Computed values

| Compound | Symmetry | System | Functional | Remark | Result |
|---|---|---|---|---|---|
| Pt | Fm-3m, #225 | free-standing 0.64 nm diameter [110] nanowire, temperature 300 K, axial current flow, 6 atoms in the 1D unit cell | r²SCAN on rescaled PBEsol geometries | not checked against measurements | ballistic conductance 5.63 G₀; ballistic conductance per cross-sectional area 1.32 ×10¹⁵ S/m²; ratio to the bulk's ballistic conductance per area 0.650; ratio to the bulk's conductivity (at the same constant relaxation time) 0.663; share of the ballistic conductance in the majority spin channel 46 % |
| NiSi2 | Fm-3m, #225 | free-standing 1.34 nm diameter [110] nanowire, 41 atoms/cell, cell formula Ni14Si27, 300 K, I ∥ wire axis | PBEsol on rescaled r²SCAN geometries | not checked against measurements | ballistic conductance 7.87 G₀; ballistic conductance per cross-sectional area 0.434 ×10¹⁵ S/m²; ratio to the bulk's ballistic conductance per area 0.744; ratio to the bulk's conductivity (at the same constant relaxation time) 0.745 |
| WSi2 | I4/mmm, #139 | free-standing 0.57 nm diameter [100] nanowire, 6 atoms/cell, cell formula W2Si4, 300 K, I ∥ wire axis | DFT (r2SCAN) | not checked against measurements; partly reconstructed from the ideal cut; gapped, so only thermal carriers conduct and the value is very unsure | ballistic conductance 0.541 G₀; ballistic conductance per cross-sectional area 0.167 ×10¹⁵ S/m²; ratio to the bulk's ballistic conductance per area 1.30; ratio to the bulk's conductivity (at the same constant relaxation time) 0.663 |
| MoSi2 | I4/mmm, #139 | free-standing 1.65 nm diameter [110] nanowire, 72 atoms/cell, cell formula Mo24Si48, 300 K, I ∥ wire axis | RPBE on rescaled r²SCAN geometries | not checked against measurements; the k-mesh may miscount a channel | ballistic conductance (Fermi level shifted by -0.2 eV) 6.14 G₀; ballistic conductance (Fermi level shifted by -0.1 eV) 5.14 G₀; ballistic conductance (Fermi level shifted by +0.1 eV) 6.08 G₀; ballistic conductance (Fermi level shifted by +0.2 eV) 7.53 G₀ |